First-principles data

Pb2TlLiO6 (R3), substitutional In on the Pb site (site 2 of 2), 1-in-8 replacement | PBEsol | ΔE_sub -0.09 eV
Al2Bi2SrO7 (R32), substitutional Sn on the Bi site, 1-in-8 replacement | SevenNet-0 (machine-learned potential) | ΔE_sub -0.22 eV
Sb2Se2Te (R3m), substitutional Au on the Sb site (next to 6 Se), 1-in-14 replacement | rVV10 | ΔE_sub 1.47 eV
La2SiO5 (P21/c), Sc substituting for La (8-fold site), 1 in 8 | r2SCAN+rVV10 | ΔE_sub 1.46 eV
Y3GaO (Cmcm), Al substituting for Ga, 1 in 6 | r2SCAN-L (remark: doubtful: it includes the strain energy of another functional's geometry) | ΔE_sub 0.53 eV
Ta3Ti5N4 (P4mm), substitutional C on the N site (site 4 of 4), 1-in-16 replacement | SevenNet-l3i5 (machine-learned potential) | ΔE_sub 0.17 eV
AgAu3La2 (Fmmm), substitutional In on the Au site (site 1 of 2), 1-in-18 replacement | PBEsol (remark: doubtful) | ΔE_sub -0.06 eV
ordered GaP0.5Sb0.5 (P3m1), substitutional Sn on the Sb site (site 2 of 2), 1-in-8 replacement | TM (remark: doubtful: it includes the strain energy of another functional's geometry) | ΔE_sub 0.44 eV
Al2ZnAu4La (R-3m), substitutional Sn on the Zn site, 1-in-4 replacement | r2SCAN+D3(BJ) (remark: doubtful) | ΔE_sub 1.20 eV
In3Ga4As2Sb5 (P1), S substituting for As (next to 3 Ga and 1 In), 1 in 4 | r2SCAN+D3(BJ)-ATM+SOC (remark: doubtful: it includes the strain energy of another functional's geometry) | ΔE_sub 0.02 eV
Ga6AlSb7 (Cm), Ge substituting for Ga (site 2 of 6), 1 in 18 | PBEsol (remark: doubtful) | ΔE_sub 0.81 eV
Pb3MgS4 (C2/m), substitutional Sb on the Mg site, 1-in-6 replacement | PBEsol (remark: doubtful) | ΔE_sub 2.73 eV
ReSeTe, substitutional S on the Se site (site 1 of 2) in a sheet, 1-in-12 replacement | r2SCAN | ΔE_sub -0.38 eV
IrLaSiP (P4/nmm), substitutional Co on the Ir site, 1-in-8 replacement | optB88-vdW (remark: doubtful: it includes the strain energy of another functional's geometry) | ΔE_sub 0.92 eV
Zn3Ba4Ge (Pmm2), substitutional Sn on the Ge site, 1-in-4 replacement | r2SCAN | ΔE_sub -0.23 eV
AlCuCr (P4/nmm), substitutional Cd on the Al site, 1-in-8 replacement | PBEsol | ΔE_sub 1.50 eV